r2SCAN run on GaSc3N2 (space group P63/mmc) finished: relative spread of the superconducting gap over the Fermi surface (r2SCAN, with any SOC correction) = 201 %, intrinsic London penetration depth = 72.3 nm, r2SCAN superconducting coherence length in the clean limit, including any spin-orbit correction = 54 nm, λ⟨ω²⟩ (r2SCAN, with any SOC correction) = 365 meV², r2SCAN logarithmically averaged phonon energy ħω_log, with the spin-orbit coupling correction if any = 6.6 meV
r2SCAN run on Cu2Ti3 (space group I4/mmm) finished: relative spread of the superconducting gap over the Fermi surface (r2SCAN, with any SOC correction) = 94 %, clean-limit λ_L (r2SCAN, SOC-corrected where applicable) = 89 nm, r2SCAN superconducting coherence length in the clean limit, including any spin-orbit correction = 4 nm, λ⟨ω²⟩ (r2SCAN, with any SOC correction) = 450 meV², r2SCAN logarithmically averaged phonon energy ħω_log, with the spin-orbit coupling correction if any = 11.6 meV